Simulation summary

Crystal & Space group & Functional & Result \\
\hline
TiTaC & #74 & DFT-PBEsol & electronic DOS in a window of about ±0.4 eV centered on the Fermi energy 0.625 states/eV per atom; polycrystalline shear modulus in the Voigt-Reuss-Hill approximation 48.41 GPa; aggregate Young's modulus Y (VRH) 134.3 GPa \\
RuIr & R-3m & DFT-PBEsol & electronic DOS in a window of about ±0.4 eV centered on the Fermi energy 0.915 states/eV per atom \\